Simulation summary

Fr5HF4 (No. 87), (100)-oriented surface, film 9.7 angstroms in thickness
functional: r2SCAN+D4+SOC
conduction band minimum below the vacuum level: 0.46 eV

Ag3PSe4 (No. 31), (100)-oriented surface, film 15.7 angstroms in thickness
functional: rVV10
conduction band minimum below the vacuum level: 4.61 eV

SnPt2S2Se4 (C2/m), sheet, 2 layers
functional: rVV10
conduction band minimum below the vacuum level: 4.96 eV

pyrite-type GeN2, (001)-oriented surface, film 4.7 angstroms in thickness
functional: HISS
conduction band minimum below the vacuum level: 3.13 eV

SnPo (No. 216), (110)-oriented surface, film 7.6 angstroms in thickness
functional: HSE12
remark: doubtful: this k-mesh is coarse for a metal
conduction band minimum below the vacuum level: 3.82 eV

Rb2MgZn2Se4 (No. 12), (010)-oriented surface, film 6.0 angstroms in thickness
functional: HISS
conduction band minimum below the vacuum level: 2.57 eV

Hg2SeTe (I-42d), (110) surface, 9.0 Å film
functional: DFT (PBEsol)
conduction band minimum below the vacuum level: 4.49 eV

HgGa4Sb4Te (No. 160), (11-20)-oriented surface, film 8.7 angstroms in thickness
functional: DFT-LDA
conduction band minimum below the vacuum level: 4.23 eV

Cu2CdGeS3Se (No. 8), (010)-oriented surface, film 3.9 angstroms in thickness
functional: HSE06 hybrid DFT
conduction band minimum below the vacuum level: 3.61 eV

Cd2SeTe (Cm), (010) surface, 11.1 Å film
functional: r2SCAN meta-GGA
conduction band minimum below the vacuum level: 4.00 eV

Hg2Zn3Te5 (Cm), (010) surface, 8.8 Å film
functional: DFT-LDA
conduction band minimum below the vacuum level: 3.98 eV

NbPo2H (R3m), sheet, 3 layers
functional: rev-vdW-DF2
conduction band minimum below the vacuum level: 3.67 eV

CaO4Cl2, neutral Cl vacancy in a sheet, 28-atom simulation cell
functional: r2SCAN+rVV10
remark: doubtful
conduction band minimum below the vacuum level: 3.22 eV

ordered Cd0.5Zn0.5Se0.5Te0.5 (No. 9), (010)-oriented surface, film 8.6 angstroms in thickness
functional: optB88-vdW
conduction band minimum below the vacuum level: 3.98 eV

CdSn3Te4 (P4/mmm), (110) surface, 9.3 Å film
functional: HISS
remark: doubtful
conduction band minimum below the vacuum level: 3.87 eV

SrLaCoH6 (No. 216), (110)-oriented surface, film 5.1 angstroms in thickness
functional: HSE06 hybrid DFT
remark: doubtful
conduction band minimum below the vacuum level: 2.51 eV

CsPdBr3 (C2/m), (010) surface, 10.7 Å film
functional: r2SCAN meta-GGA
conduction band minimum below the vacuum level: 4.77 eV

Lu2ZrO5 (No. 63), (001)-oriented surface, film 16.1 angstroms in thickness
functional: r2SCAN+D3(BJ)
conduction band minimum below the vacuum level: 1.07 eV

Mg3SnSe4 (I-42m), (100) surface, 12.3 Å film
functional: HSE06 hybrid DFT
conduction band minimum below the vacuum level: 5.08 eV

ordered In0.25Ga0.75P0.75As0.25 (No. 160), (11-20)-oriented surface, film 5.9 angstroms in thickness
functional: HISS
conduction band minimum below the vacuum level: 4.67 eV

RbAuSe (Cmcm), (100) surface, 6.8 Å film
functional: r2SCAN meta-GGA
conduction band minimum below the vacuum level: 2.36 eV

Cu2SnS3, thin film exposing the (010) face, roughly 11 angstroms thick, using the ordered phase's crystallographic axes, outermost sulfur atoms replaced by selenium
functional: HSE06 hybrid DFT
conduction band minimum below the vacuum level: 4.27 eV

KSr2RuO5 (Immm), (100) surface, 7.7 Å film
functional: r2SCAN meta-GGA
remark: not the ground state
conduction band minimum below the vacuum level: 2.24 eV

Sr2FeO3 (No. 71), (010)-oriented surface, film 7.6 angstroms in thickness
functional: r2SCAN+rVV10
conduction band minimum below the vacuum level: 1.74 eV